First-principles data

PET-MAD-S 1.6 (machine-learned potential) run on Zr6AgAu (Pm-3) finished: formation energy = -0.19 eV/atom
PET-OMat-S (machine-learned potential) run on V9S8 (P1) finished: shear modulus (Hill average) = 64.90 GPa, Young's modulus (Hill average) = 161.7 GPa, Poisson's ratio (Hill average) = 0.246, longitudinal speed of sound in a polycrystal = 6.432 km/s, transverse speed of sound in a polycrystal = 3.734 km/s, elastic Debye temperature = 500.1 K
MS1 run on HfSn2Se6 (C2/m) finished: calculated smallest direct gap = 0.706 eV
HSE run on Ti2Ni4SnGa (P4/mmm) finished: calculated band gap = 0.00 eV
rev-vdW-DF2 run on ordered Hf0.5Zr0.5SSe (P2/m) finished: bulk modulus = 36 GPa
r2SCAN+D4 run on SrCu2SiTe4 (I222) finished: formation energy = -0.49 eV/atom
PET-OMAD-S (machine-learned potential) run on Na4Al3Ge (Pmm2) finished: formation energy = 0.10 eV/atom
r²SCAN run on Au3Ni4In2 (C2/m) finished: lattice constant a = 8.026 Å, lattice constant b = 4.103 Å, lattice constant c = 8.194 Å, density = 13.14 g/cm³, mean distance to the nearest neighbour = 2.640 Å, β of the conventional cell = 98.75 °
GGA-PBEsol run on ordered SrMg0.25Zn0.75Ge (Imm2) finished: density = 4.890 g/cm³, mean distance to the nearest neighbour = 2.776 Å, lattice constant a = 4.395 Å, lattice constant b = 17.44 Å, lattice constant c = 7.634 Å, mean distance from the Sr site to its 12 nearest neighbours = 3.349 Å
TPSS run on ordered HfSe1.75Te0.25 (P3m1), (0001) biaxial strain, ε = -3% finished: density of states within about 0.4 eV of the Fermi level = 0.169 states/eV per atom
r²SCAN run on LaPd4Zn (F-43m) finished: density of states within about 0.2 eV of the Fermi level = 0.385 states/eV per atom, energy relative to the Cmmm structure = 128.1 meV/atom
HSE06+D3 run on argon (Fm-3m), at 4 GPa finished: Poisson's ratio (Hill average) = 0.361 [observed: Ar (solid, Fm-3m) at ambient pressure: Poisson's ratio 0.261 (76.8 K, Hill average of single-crystal elastic constants)]